r²SCAN gives interstitial F at the asymmetric 52.2° grain boundary (3 -4 0)/(2 -11 10) (Σ75) in bcc Mo (site ranked 16 of 129 from the most stable by a learned potential, 0.67 solute atoms per nm²) a closest F-Mo approach of 2.12 Å, a Bader charge on the fluorine solute of -0.81 e and a Voronoi atomic volume at the fluorine solute of 13.6 Å^3.